- Al4Fe8Th (space group I4/mmm, tetragonal): r²SCAN density 7.03 g/cm³, energy above competing phases 25 meV/atom, cohesive energy 4.64 eV/atom, states at Fermi level 0.41 per eV per atom
- rutile GeO2 (space group P42/mnm, tetragonal): r2SCAN+rVV10 formation energy -1.90 eV/atom [expt.: formation enthalpy -580 kJ/mol (tetragonal, 298 K)]
- Cr2Li3O12Os3 (space group R3, rhombohedral): r²SCAN largest atomic moment 2.27 μB, magnetisation 0.18 T
- Co2Na7O6Rb (space group C2/m, monoclinic): r²SCAN formation energy -1.39 eV/atom
- cubic F6ZnZr: r²SCAN bulk modulus 91 GPa
- brannerite-type O6ThTi2: HSE06 calculated least direct gap 4.95 eV
- BeSe4Zn3 (space group P-43m, cubic): HSE06 formation energy -0.87 eV/atom
- BaLi2O4 (space group I-42d, tetragonal): r²SCAN magnetic moment 0.00 μB/atom
- Ca2OsH6 (space group Fm-3m): r²SCAN volume 10.4 Å³/atom
- Ca2Cr3InO8 (space group R-3m, rhombohedral): r2SCAN+U calculated band gap 3.12 eV
- CaMnIrO6 (space group P312): r2SCAN+U calculated band gap 0.71 eV
- BCdNi3 (space group Pm-3m, cubic): r²SCAN formation energy -0.10 eV/atom